{"compound": "Ti2Mn3Fe", "space_group": "R-3m", "method": "r2SCAN meta-GGA", "mean ε2 over 800–2500 nm (interband only, no Drude term)": 51}
{"compound": "CaY2Al", "space_group": "Immm", "method": "r2SCAN meta-GGA", "mean ε2 over 800–2500 nm (interband only, no Drude term)": 32}
{"compound": "Ti2MoRu", "space_group": "P4/mmm", "method": "r2SCAN meta-GGA", "mean ε2 over 800–2500 nm (interband only, no Drude term)": 34}
{"compound": "LaRhGa", "space_group": "P4/nmm", "method": "r2SCAN meta-GGA", "mean ε2 over 800–2500 nm (interband only, no Drude term)": 25}
{"compound": "V4AuGaN2", "space_group": "P-6m2", "method": "r2SCAN meta-GGA", "mean ε2 over 800–2500 nm (interband only, no Drude term)": 46}
{"compound": "CaPt2Au4", "space_group": "I4/mmm", "method": "r2SCAN meta-GGA", "mean ε2 over 800–2500 nm (interband only, no Drude term)": 39}
{"compound": "TmPt2B", "space_group": "P6_222", "method": "r2SCAN meta-GGA", "mean ε2 over 800–2500 nm (interband only, no Drude term)": 34}
{"compound": "Zr6AgC4", "space_group": "Cmcm", "method": "r2SCAN meta-GGA", "mean ε2 over 800–2500 nm (interband only, no Drude term)": 32}